| formula | symmetry | system | theory | remark | result |
|---|---|---|---|---|---|
| hexagonal intermetallic TiAuAl | P6₃/mmc, hexagonal | - | PBEsol+DMFT | - | largest lasting moment of a d shell in the paramagnet 0.445 μB; largest instantaneous moment of a d shell 1.711 μB; mass enhancement of the quasiparticles 1.347 |
| tetragonal intermetallic MgMnAu₁₄ | P4/mmm, tetragonal | - | PBEsol+DMFT | - | largest lasting moment of a d shell in the paramagnet 3.983 μB; largest instantaneous moment of a d shell 4.055 μB |
| tetragonal magnesium iron rhodium germanide (Mg₂FeRh₄Ge) | P4/mmm, tetragonal | neutral vacancy on the Ge sublattice (V_Ge), simulation box of 32 atoms | PBEsol+DMFT | - | largest lasting moment of a d shell in the paramagnet 2.966 μB; largest instantaneous moment of a d shell 3.098 μB |
| tetragonal intermetallic SrNbIr₂Al | I4̄m2, tetragonal | neutral Al-on-Nb antisite defect (Al_Nb), simulation box of 25 atoms | PBEsol+DMFT | - | largest lasting moment of a d shell in the paramagnet 0.118 μB; largest instantaneous moment of a d shell 1.725 μB |
| monoclinic rhodium cobalt selenide (Rh₂CoSe₆) | C2/m, monoclinic | (110)-oriented surface, 3.6 Å thick film | PBEsol+DMFT | - | largest lasting moment of a d shell in the paramagnet 1.124 μB; largest instantaneous moment of a d shell 1.542 μB; mass enhancement of the quasiparticles 1.745 |
| tetragonal intermetallic CrCuAl₂ | P4/mmm, tetragonal | - | PBEsol+DMFT | - | largest lasting moment of a d shell in the paramagnet 1.781 μB; largest instantaneous moment of a d shell 2.566 μB |
| rhombohedral strontium iron gold oxide (Sr₂FeAuO₆) | R3̄, rhombohedral | (112̄0)-oriented surface, 11.2 Å thick film | PBEsol+DMFT | not the ground state | largest lasting moment of a d shell in the paramagnet 3.726 μB; largest instantaneous moment of a d shell 3.878 μB |
| tetragonal intermetallic Mn₃Fe₄Pd₃Ni₄ | P4mm, tetragonal | Cu incorporated on the Ni sublattice (Cu_Ni) (site 4 of 4), 25% Cu doping | PBEsol+DMFT | - | largest lasting moment of a d shell in the paramagnet 3.693 μB; largest instantaneous moment of a d shell 3.815 μB |
| tetragonal intermetallic Hf₄ZrCo₅ | P4/mmm, tetragonal | (110)-oriented surface, 6.6 Å thick film | PBEsol+DMFT | - | largest lasting moment of a d shell in the paramagnet 0.298 μB; largest instantaneous moment of a d shell 1.482 μB; mass enhancement of the quasiparticles 1.316 |
| lanthanum palladium copper oxide (La₂PdCuO₆) | - | (112̄0)-cut slab, thickness of about 8 Å, with substitution of the outermost O by S | PBEsol+DMFT | - | largest lasting moment of a d shell in the paramagnet 0.096 μB; largest instantaneous moment of a d shell 1.165 μB; mass enhancement of the quasiparticles 1.057 |
| tetragonal manganese platinum germanide (Mn₂PtGe) | P4/mmm, tetragonal | Zn incorporated on the Ge sublattice (Zn_Ge), substitution level 1/8 | PBEsol+DMFT | - | largest lasting moment of a d shell in the paramagnet 3.483 μB; largest instantaneous moment of a d shell 3.651 μB |
| cubic intermetallic V₃W₅ | Im3̄m, cubic | - | PBEsol+DMFT | - | largest lasting moment of a d shell in the paramagnet 0.071 μB; largest instantaneous moment of a d shell 1.781 μB; mass enhancement of the quasiparticles 1.090 |
| monoclinic vanadium tin platinum selenide (VSnPt₂Se₈) | P2/m, monoclinic | Pb incorporated on the Sn sublattice (Pb_Sn), substitution level 1/4 | PBEsol+DMFT | doubtful: the cells may differ in a second way, such as a distortion that only some of them made, so their differences needn't come from the stated change | largest lasting moment of a d shell in the paramagnet 1.139 μB; largest instantaneous moment of a d shell 2.083 μB |
| monoclinic cobalt chromium phosphide (CoCrP₂) | P2₁/m, monoclinic | - | PBEsol+DMFT | - | largest lasting moment of a d shell in the paramagnet 0.309 μB; largest instantaneous moment of a d shell 1.887 μB; mass enhancement of the quasiparticles 1.321 |
| rhombohedral CoMgLiNaF₆ | R3, rhombohedral | - | PBEsol+DMFT | - | largest lasting moment of a d shell in the paramagnet 2.932 μB; largest instantaneous moment of a d shell 2.943 μB |
| rhombohedral manganese tungsten oxide (Mn₃WO₆) | R3̄, rhombohedral | - | PBEsol+DMFT | not the ground state | largest lasting moment of a d shell in the paramagnet 4.825 μB; largest instantaneous moment of a d shell 4.843 μB |